PBEsol predicts that Ge1 Pd1 Pt1 Si3 V6 [#6] has a volume of 13 Å³ per atom.
HSE06+D3(BJ) gives a neutral V_Ge center in Ge1 I1 La1 [#164] (24-atom cell) (remark: doubtful) a density of states within about 0.4 eV of the Fermi level of 0.230 states/eV per atom.